Computed values

1. non-crystalline InGaZnO₄ formed by cooling at 3 kelvin per picosecond, O atom (bonded to 1 In and 3 Zn; to 1 In and 2 Zn without the defect; 2.68 Å from the defect) at interstitial H (charge -1; as H on metal; nearest metals Ga at 1.6 Å, In at 2.1 Å, Zn at 2.6 Å, Zn at 3.2 Å and Zn at 3.3 Å): HSE06 on r2SCAN geometries (remark: such values missed their lab check; a learned potential made the glass; usually not the lowest form at this charge; includes a lasting rearrangement of the glass) ¹⁷O quadrupole coupling C_Q (eQV_zz/h) 4.58 MHz
2. two-atom system of uncharged P and Lu in free space, lowest electronic state found, positive when Lu carries the partial positive charge: scalar-relativistic r2SCAN net electric dipole at a pair distance of 0.25 Å 2.39 D, net electric dipole at a pair distance of 0.3 Å 0.95 D, net electric dipole at a pair distance of 0.35 Å -0.22 D, net electric dipole at a pair distance of 0.4 Å 2.05 D, net electric dipole at a pair distance of 0.45 Å 0.02 D, net electric dipole at a pair distance of 0.5 Å 1.69 D
3. gaseous SO(OH)2, name: sulfurous acid: ωB97M-V//ωB97X-D3(BJ) O 2p weight in the hole orbital created by vertical ionization 68 %, S 3p weight in the hole orbital created by vertical ionization 15 %, S 3s weight in the hole orbital created by vertical ionization 9 %, root-mean-square orbital radius r_rms of the electron removed by vertical ionization 1.5 Å
4. a-SiO₂ (4.1 OH/nm²), band of the Si-O stretch of O bonded to two Si (mixed with the O-Si stretch of SiH3 bonded to O; umbrella of SiH3 bonded to O; one mode per cell) at the reacting site before the step O-H* + O-SiH3* → (O)2SiH2* + H2 (earlier: SiH3(NiPr2) binds at O-H and loses NiPr2 as HNiPr2), cell area 1.5 nm²: rev-vdW-DF2 (remark: such values missed their lab check in r2SCAN+rVV10; one small patch, and a learned potential made the glass) ν̃_harm 1025 cm^-1